First-principles data

LDA run on CdI2-type zirconium(IV) selenide (remark: doubtful: it includes the strain energy of another functional's geometry) finished: energy difference ΔE with respect to the P42/nmc phase = -227.1 meV per atom